When Ti2MgO4 (#63) is calculated with MACE-MPA-0 (machine-learned potential), the volume is 10.1 Å³/atom.

We ran BLYP on TaTi4SiGe6 (#3) and found that its theoretical band gap is 0.00 eV.

When AsP (#160) is calculated with r2SCAN+rVV10, the energy of mixing from As and P in the R-3m structure is 45.78 meV/atom.

We ran DFT-LDA on the (0001) surface of trigonal Te (P3221) (15.9 Å film) and found that its work function is 4.63 eV. Measurements on Te (P3121) find a work function of 4.8 eV (approximate value).

When Sn3Si5 (#215) is calculated with DFT (PBE), the shear modulus (Hill average) is 41.29 GPa, the Young's modulus (Hill average) is 101.3 GPa, the highest zone-centre vibration of the computed cell is 410.9 cm⁻¹, the energy of mixing from Si and Sn in the Fd-3m structure is 147.5 meV/atom, the Poisson's ratio (Hill average) is 0.226 and the Vickers hardness (empirical estimate) is 6.235 GPa.

When Ca6SnGeO2 (Fm-3m) is calculated with HSE03, the theoretical widest gap near the Fermi level is 0.289 eV and the theoretical gap between filled and empty levels is 0.289 eV.

When AlInO3(10-10) (#194) (11.3 Å film) is calculated with PBE+D3(BJ), the electron affinity is 4.21 eV.

When TaC(110) (#216) (5.1 Å film) is calculated with PET-MAD-S 1.6 (machine-learned potential), the surface energy is 2.39 J/m2. In the lab, TaC (phase not stated) shows a mean surface energy of 1.29 J/m² (1373 K).

We ran GW (G0W0@PBE) on Bi2S2ICl (#31) and found that its theoretical band gap is 2.60 eV.

We ran DFT (PBEsol) on LuYGe2O7 (#5) and found that its formation energy is -2.69 eV/atom.

When TiSiC2 (#156) is calculated with PET-OMat-S (machine-learned potential), the elastic constant C44 is 47.95 GPa.

When a neutral molybdenum-site vacancy in Mo4NbY (#216) (24-atom cell) is calculated with DFT (PBEsol), the density of states within about 0.4 eV of the Fermi level is 0.872 states/eV per atom.

When GaPd2(010) (#62) (8.2 Å film) is calculated with DFT (PBE), the surface energy is 1.34 J/m2.

When VTiO4(100) (#113) (9.1 Å film) is calculated with DFT (PBEsol) (remark: doubtful), the work function is 5.58 eV.

We ran DFT-LDA on MoTiZnO6(010) (#8) (5.5 Å film) and found that its ionization potential is 7.46 eV.

When a sheet of ZrSSe (#164) (1 layer) is calculated with HSE06 hybrid DFT, the theoretical smallest direct gap is 2.050 eV.

We ran PET-OMAD-S (machine-learned potential) on W3GeSi5 (#8) and found that its formation energy is -0.36 eV/atom.

When a neutral Li interstitial in Hf4ZrTi3S16 (P-3m1) (24-atom cell) is calculated with PBE+D3(BJ), the largest shift of a host atom is 0.176 Å.

When zincblende GaP(110) (5.8 Å film) is calculated with PBE+D3(BJ), the surface energy is 1.05 J/m2. In experiments on it, the surface energy is 1.5 J/m² (single crystal, (110) face, indentation bend fracture).

We ran PBE0@PBE on Sn2GeSi3N8 (Pm) and found that its theoretical widest gap near the Fermi level is 3.832 eV and its theoretical gap between filled and empty levels is 3.832 eV.

We ran DFT (PBEsol) on In2PAs (P-4m2) and found that its volume is 27.3 Å³/atom.

When a sheet of WSSe is calculated with DFT (PBEsol) (remark: doubtful), the electron affinity is 3.97 eV.

When In3Se2S (Cm) is calculated with r2SCAN+D3(BJ), the formation energy is -0.69 eV/atom.

We ran PW91 on antimony on the selenium site in Bi2O2Se (#139) (1 in 5) (remark: doubtful) and found that its net spin moment of the cell is 0.991 μB and its largest spin moment on one atom is 0.234 μB.

We ran DFT (PBEsol) on a sheet of Ta3Br8 and found that its formation energy is -1.01 eV/atom.

We ran revPBE on phosphorus on the silicon site (next to 1 Si and 3 Sn) in SnSi2 (#164) (1 in 16) and found that its theoretical gap between filled and empty levels is 0.000 eV.

When a (111) film of Pd (about 11 Å thick) is calculated with DFT-LDA, the work function is 5.62 eV.

When a (110) film of InSb (about 9 Å thick) is calculated with r2SCAN+rVV10, the ionization potential is 4.77 eV.

When Mg4S3Te (#38) is calculated with r2SCAN meta-GGA, the volume is 25.2 Å³/atom.

When a neutral tin-on-germanium antisite (next to 1 S and 5 Se) in SnGeSSe3 (#6) (24-atom cell, from the pure elements) is calculated with PBE+D3(BJ), the formation energy is -0.64 eV.

When Nb4CN3 (#221) is calculated with rVV10 (remark: doubtful: the cell and its end members may not have kept one structure), the energy of mixing from NbC and NbN in the Fm-3m structure is -2.606 meV/atom.

When rocksalt CsCl(001) (3.5 Å film) is calculated with DFT (PBE), the ionization potential is 5.63 eV. Experimentally, CsCl (Pm-3m) has an ionisation energy of 7.71 eV (photoelectric threshold).